1. CdHg2Zn3Se3S3 (Cm), 1 + 1 superlattice: MACE-MPA-0 (machine-learned potential) Voigt–Reuss–Hill shear modulus 18.28 GPa, VRH Young's modulus 48.76 GPa, maximum phonon frequency at Γ (simulation cell) 250.9 cm-1, Poisson's ratio from the Hill-averaged bulk and shear moduli 0.334, longitudinal wave speed c_L in a polycrystal 3.565 km/s, aggregate shear-wave velocity V_S 1.781 km/s
2. orthorhombic LaThZn₄ (Pmmm), 1:1 superlattice: MACE-MPA-0 (machine-learned potential) Voigt–Reuss–Hill shear modulus 28.62 GPa, VRH Young's modulus 72.63 GPa, Poisson's ratio from the Hill-averaged bulk and shear moduli 0.269, longitudinal wave speed c_L in a polycrystal 3.381 km/s, aggregate shear-wave velocity V_S 1.901 km/s, Debye temperature from elastic constants 224.4 K
3. MgZnSi2O6 (P2/m), 2 + 2 superlattice: SevenNet-l3i5 (machine-learned potential) Voigt–Reuss–Hill shear modulus 44.89 GPa, VRH Young's modulus 123.0 GPa, Poisson's ratio from the Hill-averaged bulk and shear moduli 0.370, longitudinal wave speed c_L in a polycrystal 7.287 km/s, aggregate shear-wave velocity V_S 3.314 km/s, Debye temperature from elastic constants 519.3 K
4. TaNbCS (Imm2): PET-OMAD-S (machine-learned potential) Voigt–Reuss–Hill shear modulus 141.8 GPa, VRH Young's modulus 354.4 GPa, maximum phonon frequency at Γ (simulation cell) 538.0 cm-1, Poisson's ratio from the Hill-averaged bulk and shear moduli 0.250, longitudinal wave speed c_L in a polycrystal 6.500 km/s, aggregate shear-wave velocity V_S 3.754 km/s
5. monoclinic ordered NiSi₀.₇₅Ge₀.₂₅ (Pm): SevenNet-l3i5 (machine-learned potential) Voigt–Reuss–Hill shear modulus 50.57 GPa, VRH Young's modulus 138.3 GPa
6. tetragonal ordered MgTe₀.₅Se₀.₅ (P4/mmm), 1:1 superlattice: SevenNet-l3i5 (machine-learned potential) Voigt–Reuss–Hill shear modulus 30.01 GPa, VRH Young's modulus 76.01 GPa, Poisson's ratio from the Hill-averaged bulk and shear moduli 0.266, longitudinal wave speed c_L in a polycrystal 4.600 km/s, aggregate shear-wave velocity V_S 2.596 km/s, Debye temperature from elastic constants 298.9 K
7. hexagonal ordered W₀.₅Mo₀.₅Ni₃ (P6̄m2): MACE-MPA-0 (machine-learned potential) Voigt–Reuss–Hill shear modulus 88.46 GPa, VRH Young's modulus 232.7 GPa, stiffness matrix element C11 330.1 GPa, stiffness matrix element C12 145.9 GPa, stiffness matrix element C13 140.5 GPa, stiffness matrix element C33 374.7 GPa
8. Na6BiP (P-6m2), 1 + 1 superlattice: PET-OMat-S (machine-learned potential) Voigt–Reuss–Hill shear modulus 9.76 GPa, VRH Young's modulus 25.03 GPa, maximum phonon frequency at Γ (simulation cell) 206.8 cm-1
9. trigonal tungsten sulfoselenide (P3̄m1), 4:4 superlattice: PBE+D3(BJ) Voigt–Reuss–Hill shear modulus 47.33 GPa, VRH Young's modulus 113.2 GPa, Poisson's ratio from the Hill-averaged bulk and shear moduli 0.195
10. rhombohedral AlGaInO₆Sc (R3), 1:1 superlattice: MACE-MPA-0 (machine-learned potential) Voigt–Reuss–Hill shear modulus 80.62 GPa, VRH Young's modulus 210.9 GPa, stiffness matrix element C11 312.0 GPa, stiffness matrix element C12 144.8 GPa, stiffness matrix element C13 109.4 GPa, stiffness matrix element C33 297.8 GPa
11. monoclinic ordered Hf₀.₂₅Zr₀.₂₅Ti₀.₅N (Cm), 1:1 superlattice: MACE-MPA-0 (machine-learned potential) Voigt–Reuss–Hill shear modulus 128.3 GPa, VRH Young's modulus 328.4 GPa, maximum phonon frequency at Γ (simulation cell) 580.9 cm-1, Poisson's ratio from the Hill-averaged bulk and shear moduli 0.280, longitudinal wave speed c_L in a polycrystal 7.226 km/s, aggregate shear-wave velocity V_S 3.996 km/s
12. orthorhombic ordered LaTeBr₀.₅Cl₀.₅ (Pmc2₁), 1:1 superlattice: MACE-MPA-0 (machine-learned potential) Voigt–Reuss–Hill shear modulus 25.99 GPa, VRH Young's modulus 67.49 GPa, maximum phonon frequency at Γ (simulation cell) 180.0 cm-1, Poisson's ratio from the Hill-averaged bulk and shear moduli 0.298, longitudinal wave speed c_L in a polycrystal 3.864 km/s, aggregate shear-wave velocity V_S 2.072 km/s